Simulation summary

PBEsol gives the (0001) surface plane of β-molybdenum disilicide [P6_222] (6.6 Å thin film) an average nearest-neighbor distance of 2.515 Å, a separation of the film's two opposite outermost atomic planes of 4.442 Å and a minimum interatomic distance of 2.452 Å.
PBE+D3(BJ) predicts that a 2D form of Al2GaInSe3Te [Cm] (thickness 1 layer) has an average nearest-neighbor distance of 2.498 Å, a thickness excluding van der Waals radii of 5.176 Å, a lattice parameter a of 3.887 Å and a lattice parameter b of 6.750 Å.
PBE gives the (11-20) surface plane of EuGe2-type calcium disilicide (7.8 Å thin film) an average nearest-neighbor distance of 2.652 Å, a separation of the film's two opposite outermost atomic planes of 6.360 Å and a minimum interatomic distance of 2.327 Å.
PBEsol predicts that a (100) film of MgSiO3 (about 10 Å thick (on the ordered crystal's own axes), with Ti for the outermost Si) has an average nearest-neighbor distance of 1.823 Å, a thickness excluding van der Waals radii of 9.482 Å and a separation between a replacement atom and the closest atom in the rest of the thin film of 1.765 Å.
LDA gives the (110) surface plane of CsCl-type ruthenium monosilicide (8.2 Å thin film) an average nearest-neighbor distance of 2.453 Å, a separation of the film's two opposite outermost atomic planes of 6.176 Å and a minimum interatomic distance of 2.406 Å.
PBEsol gives the (0001) surface of hcp Cu [P63/mmc] (10.3 Å film) an average nearest-neighbor distance of 2.525 Å, a separation of the film's two opposite outermost atomic planes of 8.241 Å and a minimum interatomic distance of 2.524 Å.
PBE+D3(BJ) predicts that a 2D form of ordered InSe0.5S0.5 [Cm] (2-layer stack) has an average nearest-neighbor distance of 2.573 Å, a thickness excluding van der Waals radii of 13.70 Å and a mean interlayer distance of 8.215 Å.
PBEsol predicts that the (100) surface plane of strontium tin phosphide SrSnP [P4/nmm] (6.5 Å thin film) has an average nearest-neighbor distance of 2.621 Å, a separation of the film's two opposite outermost atomic planes of 4.298 Å and a minimum interatomic distance of 2.419 Å.
PBEsol predicts that the (010) surface plane of nickel indium antimonide Ni2InSb [Pmn2_1] (6.1 Å thin film) has an average nearest-neighbor distance of 2.465 Å, a separation of the film's two opposite outermost atomic planes of 5.306 Å and a minimum interatomic distance of 2.421 Å.
PBE predicts that the (010) surface of TiTaAgAl3 [Amm2] (6.0 Å film) has an average nearest-neighbor distance of 2.768 Å, a separation of the film's two opposite outermost atomic planes of 4.211 Å and a minimum interatomic distance of 2.677 Å.
PBEsol gives a slab model of the (010) surface of Cu2Al3 intermetallic (~9 Å slab cut parallel to {331} of the cubic parent structure, with In occupying the outermost Al sites) an average nearest-neighbor distance of 2.546 Å, a thickness excluding van der Waals radii of 8.613 Å and a separation between a replacement atom and the closest atom in the rest of the thin film of 2.716 Å.
PBEsol gives the (101) surface of CoNiSi4 [P4/mmm] (12.3 Å film) an average nearest-neighbor distance of 2.285 Å, a separation of the film's two opposite outermost atomic planes of 10.60 Å and a minimum interatomic distance of 2.253 Å.
PBEsol predicts that the (010) surface plane of IrAl3 intermetallic [C2/m] (4.4 Å thin film) has an average nearest-neighbor distance of 2.603 Å, a separation of the film's two opposite outermost atomic planes of 3.030 Å and a minimum interatomic distance of 2.566 Å.
PBEsol predicts that the (11-20) surface plane of ordered Ta0.5Nb0.5C [P-6m2] (4.5 Å thin film) has an average nearest-neighbor distance of 2.095 Å, a separation of the film's two opposite outermost atomic planes of 2.804 Å and a minimum interatomic distance of 2.043 Å.
PBEsol gives the (001) surface plane of C49 hafnium disilicide [Cmcm] (3.6 Å thin film) an average nearest-neighbor distance of 2.498 Å, a separation of the film's two opposite outermost atomic planes of 2.119 Å and a minimum interatomic distance of 2.382 Å.
LDA predicts that the (11-20) surface plane of disilver fluoride [P-3m1] (4.3 Å thin film) has an average nearest-neighbor distance of 2.356 Å, a separation of the film's two opposite outermost atomic planes of 2.977 Å and a minimum interatomic distance of 2.296 Å.
PBE predicts that the (110) surface plane of Ti2PtZn intermetallic [P4mm] (6.8 Å thin film) has an average nearest-neighbor distance of 2.635 Å, a separation of the film's two opposite outermost atomic planes of 5.019 Å and a minimum interatomic distance of 2.561 Å.
LDA gives the (110) surface plane of full-Heusler Fe2MnSi (7.7 Å thin film) an average nearest-neighbor distance of 2.318 Å, a separation of the film's two opposite outermost atomic planes of 5.931 Å and a minimum interatomic distance of 2.256 Å.
PBE gives the (11-20) surface plane of aluminum monoxycarbide [P-6m2] (5.2 Å thin film) an average nearest-neighbor distance of 1.943 Å, a separation of the film's two opposite outermost atomic planes of 3.686 Å and a minimum interatomic distance of 1.924 Å.
PBEsol predicts that the (10-10) surface plane of NiCdSn2 intermetallic [P-3m1] (3.7 Å thin film) has an average nearest-neighbor distance of 2.587 Å, a separation of the film's two opposite outermost atomic planes of 2.084 Å and a minimum interatomic distance of 2.552 Å.
PBEsol predicts that a 2D form of lead(II) sulfite has an average nearest-neighbor distance of 1.696 Å, a thickness excluding van der Waals radii of 2.619 Å, a lattice parameter a of 5.634 Å, a lattice parameter b of 6.630 Å and a mean interatomic distance between sulfur and its 3 nearest neighbouring atoms of 1.553 Å.
PBE gives the (111) surface plane of nickel [Fm-3m] (10.2 Å thin film) an average nearest-neighbor distance of 2.470 Å, a separation of the film's two opposite outermost atomic planes of 8.064 Å and a minimum interatomic distance of 2.466 Å.
PBE predicts that the (100) surface plane of titanium molybdenum nitride TiMoN [I-4m2] (4.2 Å thin film) has an average nearest-neighbor distance of 2.035 Å, a separation of the film's two opposite outermost atomic planes of 2.901 Å and a minimum interatomic distance of 2.008 Å.
PBE gives the (110) surface of TiCo2Al [P4/mmm] (6.2 Å film) an average nearest-neighbor distance of 2.460 Å, a separation of the film's two opposite outermost atomic planes of 4.323 Å and a minimum interatomic distance of 2.384 Å.
PBE gives the (10-10) surface of w-BN [P63mc] (11.1 Å film) an average nearest-neighbor distance of 1.515 Å, a separation of the film's two opposite outermost atomic planes of 9.469 Å and a minimum interatomic distance of 1.393 Å.
PBE gives the (110) surface plane of cubic gallium(III) phosphide (15.6 Å thin film) an average nearest-neighbor distance of 2.368 Å, a separation of the film's two opposite outermost atomic planes of 14.04 Å and a minimum interatomic distance of 2.343 Å.
PBEsol gives the (10-11) surface of hcp Rh [P63/mmc] (8.2 Å film) an average nearest-neighbor distance of 2.627 Å, a separation of the film's two opposite outermost atomic planes of 6.357 Å and a minimum interatomic distance of 2.618 Å.
r2SCAN predicts that the (010) surface plane of palladium nickel germanide PdNiGe2 [Pmc2_1] (6.0 Å thin film) has an average nearest-neighbor distance of 2.418 Å, a separation of the film's two opposite outermost atomic planes of 4.806 Å and a minimum interatomic distance of 2.409 Å.
PBEsol predicts that the (100) surface plane of Fe4Co intermetallic [C2/m] (10.4 Å thin film) (remark: doubtful) has an average nearest-neighbor distance of 2.355 Å, a separation of the film's two opposite outermost atomic planes of 9.526 Å and a minimum interatomic distance of 2.311 Å.
r2SCAN predicts that the (001) surface plane of aluminum arsenide [Pa-3] (7.0 Å thin film) has an average nearest-neighbor distance of 2.415 Å, a separation of the film's two opposite outermost atomic planes of 6.175 Å and a minimum interatomic distance of 2.395 Å.
PBEsol gives the (001) surface plane of tetragonal cesium superoxide (7.1 Å thin film) an average nearest-neighbor distance of 1.828 Å, a separation of the film's two opposite outermost atomic planes of 4.669 Å and a minimum interatomic distance of 1.342 Å.
PBE predicts that the (0001) surface of NaMo3Se3 [P63/m] (4.5 Å film) has an average nearest-neighbor distance of 2.644 Å, a separation of the film's two opposite outermost atomic planes of 2.316 Å and a minimum interatomic distance of 2.559 Å.